First-principles data

When PbFeMn2 (#123) is calculated with MACE-MPA-0 (machine-learned potential) (remark: doubtful: it relaxed to a cell whose proportions differ from the given one's by over 8%; without LO-TO splitting), the highest-frequency Γ mode without LO–TO splitting is 161 cm⁻¹.

When PdPt2Co (#123) is calculated with DFT (PBEsol) (remark: without LO-TO splitting), the highest-frequency Γ mode without LO–TO splitting is 253 cm⁻¹.

When UTlF6 (#148) is calculated with DFT (r2SCAN) (remark: doubtful; without LO-TO splitting), the highest-frequency Γ mode without LO–TO splitting is 591 cm⁻¹.

When MoZrN2 (#156) is calculated with PET-OMat-S (machine-learned potential) (remark: without LO-TO splitting), the highest-frequency Γ mode without LO–TO splitting is 562 cm⁻¹.

We ran DFT (PBEsol) on Al8Ga4PtCoLa2 (#139) (remark: without LO-TO splitting) and found that its highest-frequency Γ mode without LO–TO splitting is 366 cm⁻¹.

When NbTa2B4 (#71) is calculated with PET-OMat-S (machine-learned potential) (remark: without LO-TO splitting), the highest-frequency Γ mode without LO–TO splitting is 753 cm⁻¹.

We ran DFT (r2SCAN) on Ga5CoU (#123) (under uniaxial strain of +3% in the [001] direction, other dimensions fixed) (remark: without LO-TO splitting) and found that its highest-frequency Γ mode without LO–TO splitting is 249 cm⁻¹.

When PbCu2Zr (#194) is calculated with MACE-MPA-0 (machine-learned potential) (remark: without LO-TO splitting), the highest-frequency Γ mode without LO–TO splitting is 213 cm⁻¹.

When CsRbCaFeH6 (P3m1) is calculated with PET-OMat-S (machine-learned potential) (remark: without LO-TO splitting), the highest-frequency Γ mode without LO–TO splitting is 1462 cm⁻¹.

When Cu4MnY2As3 (#115) is calculated with SevenNet-l3i5 (machine-learned potential) (remark: without LO-TO splitting), the highest-frequency Γ mode without LO–TO splitting is 232 cm⁻¹.

When IrLiKCl6 (#149) is calculated with MACE-MPA-0 (machine-learned potential) (remark: without LO-TO splitting), the highest-frequency Γ mode without LO–TO splitting is 320 cm⁻¹.

When AlCd3Ni4 (#139) is calculated with DFT (PBEsol) (remark: without LO-TO splitting), the highest-frequency Γ mode without LO–TO splitting is 285 cm⁻¹.

We ran DFT (PBEsol) on CsNa3S2 (P-4m2) (remark: without LO-TO splitting) and found that its highest-frequency Γ mode without LO–TO splitting is 206 cm⁻¹.

We ran MACE-MPA-0 (machine-learned potential) on GaCa2AgTe4 (#121) (remark: without LO-TO splitting) and found that its highest-frequency Γ mode without LO–TO splitting is 179 cm⁻¹.

When Cu2Mg2Ba3Sb4 (#164) is calculated with vdW-DF3-opt2 (remark: without LO-TO splitting), the highest-frequency Γ mode without LO–TO splitting is 248 cm⁻¹.

We ran PET-OMat-S+D3(BJ) (machine-learned potential) on ZrTeHI (#160) (remark: without LO-TO splitting) and found that its highest-frequency Γ mode without LO–TO splitting is 934 cm⁻¹.

We ran DFT (PBEsol) on ScAgO2 (P3m1) (remark: without LO-TO splitting) and found that its highest-frequency Γ mode without LO–TO splitting is 580 cm⁻¹.

When LiGe2P3 (#44) is calculated with PET-OMAD-S (machine-learned potential) (remark: without LO-TO splitting), the highest-frequency Γ mode without LO–TO splitting is 454 cm⁻¹.

When In2PAs (#164) is calculated with PET-OMat-S (machine-learned potential) (remark: without LO-TO splitting), the highest-frequency Γ mode without LO–TO splitting is 213 cm⁻¹.

We ran GFN1-xTB (tight binding) on Pd7Ta (#12) (remark: without LO-TO splitting) and found that its highest-frequency Γ mode without LO–TO splitting is 201 cm⁻¹.

When Zr3TiSe (Pm-3m) is calculated with N12 (remark: without LO-TO splitting), the highest-frequency Γ mode without LO–TO splitting is 422 cm⁻¹.

When CsScS2 (R-3m) is calculated with DFT (PBEsol) (remark: without LO-TO splitting), the highest-frequency Γ mode without LO–TO splitting is 318 cm⁻¹.

We ran HSE06+D3(BJ) on C22H19NOSe (#1) (under 2 GPa pressure) (remark: doubtful: the cell isn't fully relaxed; without LO-TO splitting) and found that its highest-frequency Γ mode without LO–TO splitting is 3257 cm⁻¹.

When Pt9CoW2 (#123) is calculated with EAM (force field) (remark: without LO-TO splitting), the highest-frequency Γ mode without LO–TO splitting is 190 cm⁻¹.

We ran SevenNet-0 (machine-learned potential) on Co3MnLa2P4 (#115) (remark: without LO-TO splitting) and found that its highest-frequency Γ mode without LO–TO splitting is 311 cm⁻¹.

When AlCu2Eu (#166) is calculated with DFT (PBEsol) (remark: without LO-TO splitting), the highest-frequency Γ mode without LO–TO splitting is 336 cm⁻¹.

We ran DFT (PBEsol) on ScYO4 (#8) (remark: without LO-TO splitting) and found that its highest-frequency Γ mode without LO–TO splitting is 902 cm⁻¹.

We ran PET-OMat-S (machine-learned potential) on Al3Cu2Co2 (#107) (remark: without LO-TO splitting) and found that its highest-frequency Γ mode without LO–TO splitting is 355 cm⁻¹.

We ran MACE-MPA-0 (machine-learned potential) on Cd5Cu (P4/mmm) (remark: without LO-TO splitting) and found that its highest-frequency Γ mode without LO–TO splitting is 139 cm⁻¹.

When Ti4C3Pb (#166) is calculated with PET-OMAD-S (machine-learned potential) (remark: without LO-TO splitting), the highest-frequency Γ mode without LO–TO splitting is 656 cm⁻¹.

When PdRu3V8 (#123) is calculated with DFT (r2SCAN) (remark: doubtful; without LO-TO splitting), the highest-frequency Γ mode without LO–TO splitting is 355 cm⁻¹.

When AgScOSe (#129) is calculated with SevenNet-l3i5 (machine-learned potential) (remark: without LO-TO splitting), the highest-frequency Γ mode without LO–TO splitting is 475 cm⁻¹.